Computed values

- B3 TiC: LDA calculated Eg 0.30 eV